* gaseous Y(NMe2)2(OH)⁻, doublet, anion of: bis(dimethylamido)(hydroxo)yttrium: ωB97X-D3(BJ) Y-N distance (center to ligand) 2.198 Å, Y-O distance 2.065 Å, N-Y-N angle 106 degrees, smallest N-Y-O angle 109 degrees, largest N-Y-O angle 112 degrees